Simulation summary

Within HSE06 on r2SCAN geometries, a Ga atom (bonded to 4 O; 2.87 Å from the defect) at interstitial H (charge -1; as H on metal; nearest metals Ga at 1.8 Å, In at 2.0 Å, Zn at 2.3 Å, Ga at 2.9 Å and In at 3.2 Å) in amorphous InGaZnO₄ (remark: such values missed their lab check; a learned potential made the glass; usually not the lowest form at this charge; includes a lasting rearrangement of the glass) is found to have a quadrupole coupling C_Q of ⁷¹Ga of 17.6 MHz.